{"formula": "3C-silicon carbide", "case": "palladium at the silicon position, charge +2, no free-carrier scattering, 1e20 defects/cm³", "xc": "r²SCAN + T-matrix and Boltzmann transport", "remark": "this method missed its lab check on dopants that give free carriers; the defect's scattering is probably a little low", "mean phonon-defect scattering rate (2 THz) [ns⁻¹]": 0.96, "mean phonon-defect scattering rate (3 THz) [ns⁻¹]": 11, "mean phonon-defect scattering rate (4 THz) [ns⁻¹]": 360, "mean phonon-defect scattering rate (6 THz) [ns⁻¹]": 78, "mean phonon-defect scattering rate (8 THz) [ns⁻¹]": 75, "mean phonon-defect scattering rate (12 THz) [ns⁻¹]": 90}